Simulation summary

BiHgO2Cl (space group P21/m) by r²SCAN+rVV10 -> net moment 0.00 μB/atom